Simulation summary

1. Ca4O4Br3Cl [Cm, #8]: MACE-MPA-0+D3(BJ) (machine-learned potential) formation energy -2.4 eV/atom
2. GaAlBAs3 [Imm2, #44]: DFT-PBEsol formation energy -0.1 eV/atom
3. Al5P3As2 [Imm2, #44]: DFT (LDA) formation energy -0.5 eV/atom
4. SrAg5Zn [I-4m2, #119]: SCAN (remark: doubtful: it includes the strain energy of another functional's geometry) formation energy -0.1 eV/atom
5. Ti2HgIBr3 [Cm, #8]: DFT-PBEsol formation energy -1.0 eV/atom
6. CaZnSi [P4/nmm, #129]: DFT-PBEsol formation energy -0.4 eV/atom
7. Hf3Sn [Pm-3n]: DFT-PBEsol formation energy -0.3 eV/atom
8. TaPt2SeS4Te [Cm]: HSE06+D3(BJ) formation energy -0.6 eV/atom
9. Sn5GeSi3C3 [P31m]: DFT-PBEsol formation energy 0.7 eV/atom
10. NbMoSi [Ima2, #46]: DFT-PBEsol formation energy -0.5 eV/atom
11. YNi4Ge [Cmmm, #65]: DFT-r2SCAN formation energy -0.5 eV/atom
12. YScPdPt [Amm2, #38]: DFT-r2SCAN formation energy -1.1 eV/atom
13. Ti3Rh5 [P4/mmm, #123]: r²SCAN+SOC (remark: doubtful: it includes the strain energy of another functional's geometry) formation energy -0.7 eV/atom
14. BaNb2O6 (barium metaniobate) [C2/m, #12]: r²SCAN+D3(BJ) (remark: doubtful: it includes the strain energy of another functional's geometry) formation energy -3.1 eV/atom
15. VAl [Cm]: BEEF-vdW formation energy -0.2 eV/atom
16. Sc2AuAg3 [P4mm]: DFT-HSE06 (remark: doubtful: it includes the strain energy of another functional's geometry) formation energy -0.5 eV/atom
17. Sc2BrCl5 [P1, #1]: r²SCAN+D3(BJ) formation energy -2.5 eV/atom
18. Ga5P4Sb [R3m]: r²SCAN+SOC formation energy -0.4 eV/atom
19. Sn3SiO8 [R-3, #148]: AM05 (remark: doubtful: it includes the strain energy of another functional's geometry) formation energy -1.7 eV/atom
20. TaWSe2Te2 [P3m1, #156]: rVV10 formation energy -0.3 eV/atom
21. MgY2B6 [P6/mmm, #191]: DFT (LDA) formation energy -0.5 eV/atom
22. W2Ru3Ag3 [Amm2, #38]: DFT (LDA) (remark: doubtful: it includes the strain energy of another functional's geometry) formation energy 0.4 eV/atom
23. RbMgAs3O6 [R3]: r²SCAN+D3(BJ)-ATM formation energy -1.7 eV/atom
24. NaCaLuF6 [P3]: DFT-r2SCAN formation energy -4.1 eV/atom
25. Mg3Cu2ZnSi2 [P3m1, #156]: r²SCAN+rVV10 formation energy 0.0 eV/atom
26. LaRhIn5 [P4/mmm, #123]: DFT-HSE06 formation energy -0.6 eV/atom
27. RbNaTeBr4Cl2 [C2]: DFT-PBEsol formation energy -1.2 eV/atom
28. BaSrMoWO8 [I-4m2, #119]: DFT-r2SCAN formation energy -2.8 eV/atom
29. Te2O2I7Br [P1, #1]: DFT (LDA) (remark: doubtful: it includes the strain energy of another functional's geometry) formation energy -0.6 eV/atom
30. Ti2H [C2/m, #12]: N12 formation energy -0.2 eV/atom
31. LaInSb2Te6 [Imm2, #44]: DFT-PBEsol formation energy -0.4 eV/atom
32. Mg3CdCu2 [P4/mmm, #123]: SOGGA11 formation energy -0.1 eV/atom